Calculated properties

formula; symmetry; theory; calculated direct gap Eg^dir [eV]; density [g cm⁻³]; E_hull (compound itself excluded from the hull) [meV atom⁻¹]
Zn₂Cr₃O₈; P6₃mc; HSE06 hybrid DFT; 2.02; 5.10; 120